Crystal & Symmetry & System & Method & Remark & Result \\
\hline
HfTi₂SiC₄ & P3m1, No. 156 & -0.8% biaxial strain in the (0001) plane & r2SCAN+D3(BJ)-ATM & - & theoretical smallest valence-to-conduction band gap at the same k-point 1.086 eV \\
RaCd₂As₂ & P3̄m1, No. 164 & - & PBEsol & without LO-TO splitting & highest optical phonon frequency at Γ 162 1/cm \\
CuBC4N4 & P-43m & - & HSE06 & - & average volume per atom 16.1 Å3/atom \\
SnGe & P-3m1 & +0.8% biaxial strain in the (0001) plane & PBEsol & - & average volume per atom 29.1 Å3/atom \\